Computed values

Calculations on V_{Zn}[0] in Sr2Cu2ZnO2S2 [I4/mmm, tetragonal] (zinc-rich environment) with r2SCAN yield a formation energy without structural relaxation of 3.67 eV.
Calculations on Zr2FePd9 [P4/mmm, tetragonal] with r2SCAN + SOC yield an orbital moment μL of Fe for spins parallel to the a axis of 0.061 μB and a μ_orb of Fe (spins ∥ c) of 0.058 μB.